Formula	Functional	d(Re-F) for the reacting bond of reactant 1 [Å]	Mayer bond order in reactant 1 of the Re–F bond involved in the reaction	Hirshfeld charge of Re in the first reactant [e]	Separation between the Al and Cl atoms of the second reactant's reacting bond [Å]	Mayer bond order of the reacting Al-Cl bond in the second reactant	q(Al) (Hirshfeld, second reactant) [e]
ligand redistribution ReF6(g) + AlCl3(g) → ReClF5(g) + AlCl2F(g)	ωB97X-D3(BJ)	1.82	1.07	0.92	2.07	1.27	0.54